First-principles data

Calculations on the reaction HfCl4 → HfCl3* + Cl* at a full inhibitor layer of butanal (bound by butanal → C4H7O* + ½ H2; 5.6 per nm²), less one molecule per cell, on TiN (100), bare (1.78 nm² surface unit cell, gas-phase pressure of 10 Pa) with transition-state theory on optB88-vdW//r2SCAN+rVV10 (remark: not checked against measurements; from a constrained structure, not a true saddle; other bonds change too; the top may be a constrained point on the way into the layer; with estimated vibrations) yield a log10(k/s⁻¹) from the adsorbed state at 250 °C of 6.6.